Computed values

formula, symmetry, system, theory, remark, energy of formation [eV per atom], expt.
KNa2AuO2, I4mm, -, r2SCAN, -, -1.2, -
Al2BIn3N6, Cm, -, PET-OMAD-S (machine-learned potential), -, -0.5, -
Au6CdLi, P4/mmm, -, PET-OMat-S (machine-learned potential), -, -0.3, -
Se2TaTe2W, P-6m2, -, r2SCAN, doubtful: it includes the strain energy of another functional's geometry, -0.4, -
MgSb2Si, R3m, -, optB88-vdW, doubtful: it includes the strain energy of another functional's geometry, 0.1, -
Cu3NaRu2S6, C2/m, -, AM05, doubtful: it includes the strain energy of another functional's geometry, -0.2, -
cubic CaHfO3, -, -, PBE, -, -3.3, "CaHfO3 (Pnma): formation enthalpy = -433 kcal/mol, or -3.755 eV/atom (298 K)"
ordered Hf0.5Ti0.5Si2, F222, -, RPBE, -, -0.5, -
PbTe3Zn2, P3m1, -, LDA, -, -0.2, -
MgZn2O3, C2, C2 order with 56% unlike pairs, MACE-MPA-0 (machine-learned potential), -, -2.0, -
ordered PbSe0.25Te0.75, R3m, -, TPSS, doubtful: it includes the strain energy of another functional's geometry, -0.2, -
Pt2MnSe3, P-3m1, -, PBEsol, -, -0.2, -
InAl3O6, C2/m, -, LDA, -, -3.0, -
HfTiTe4, Cmmm, -, PBEsol, -, -0.6, -
ThCr2Si2-type As2BaPd2, I4/mmm, initial symmetry I4/mmm, PBE, -, -0.8, -
SnGe8Si, Cm, -, PBEsol, -, 0.0, -